compound, space group, case, theory, remark, ħω_p of the lowest plasmon (most conductive polarisation or polarisation average) [eV]
tetragonal SrGa3Ge, "I4mm, no. 107", -, "r2SCAN, for the best-conducting or the mean polarisation", -, 13.19
hexagonal Li2Sb, "P-62c, no. 190", -, "r2SCAN, for the best-conducting or the mean polarisation", above a zero of ε1 at 1.07 eV that is too damped to count, 13.28
SrMg3Tl, P4/nmm, "wavelength: 300, thickness: 10", "PBEsol, for the best-conducting or the mean polarisation", -, 9.84
rhombohedral LiNiSb, "R-3m, no. 166", "wavelength: 633, thickness: 10", "PBEsol, for the best-conducting or the mean polarisation", -, 14.69
LiCaAl4, F-43m, -, "r2SCAN, for the best-conducting or the mean polarisation", above a zero of ε1 at 2.50 eV that is too damped to count, 13.45
cubic Ti2NbRe, "Fm-3m, no. 225", -, "r2SCAN, for the best-conducting or the mean polarisation", -, 10.60
tetragonal LiRhSn4, "I4/mcm, no. 140", -, "r2SCAN, for the best-conducting or the mean polarisation", -, 14.49
orthorhombic Tl2Te4Br, "Cmmm, no. 65", -, "r2SCAN+rVV10, for the best-conducting or the mean polarisation", -, 3.84
Na4AuPb, Fmmm, -, "r2SCAN, for the best-conducting or the mean polarisation", -, 7.69
Y3AsS2, P-3m1, "wavelength: 633, thickness: 200", "PBEsol, for the best-conducting or the mean polarisation", above a zero of ε1 at 1.89 eV that is too damped to count, 17.26
tetragonal Ca3BiF4, "P4/mmm, no. 123", -, "r2SCAN+rVV10, for the best-conducting or the mean polarisation", -, 2.50
cubic LuPt, "Pm-3m, no. 221", -, "r2SCAN, for the best-conducting or the mean polarisation", -, 11.57
rhombohedral ZnBN, "R-3m, no. 166", -, "r2SCAN+rVV10, for the best-conducting or the mean polarisation", -, 4.73
cubic niobium(IV) telluride, "Fd-3m, no. 227", -, "r2SCAN+rVV10, for the best-conducting or the mean polarisation", -, 18.96
hexagonal ScZnGa, "P6_3mc, no. 186", -, "r2SCAN+rVV10, for the best-conducting or the mean polarisation", -, 14.30
rhombohedral Li2Mg2In, "R3m, no. 160", "wavelength: 300, thickness: 10", "PBEsol, for the best-conducting or the mean polarisation", above a zero of ε1 at 1.04 eV that is too damped to count, 10.59